DFT results

Crystal & Symmetry & System & Functional & Result \\
\hline
monoclinic Cd2KCsSPo2 & No. 8 & +1.2% biaxial strain parallel to (001) & DFT (r2SCAN) & strain-induced change in total energy 1.040 meV atom⁻¹; ⟨σ_∥⟩ (tension positive) 0.375 GPa \\
orthorhombic CuNiRhZr & No. 47 & +4.5% strain applied along the [001] axis & PET-OMAD-S (machine-learned potential) & strain-induced change in total energy 16.17 meV atom⁻¹; uniaxial tensile stress (negative in compression) 8.044 GPa \\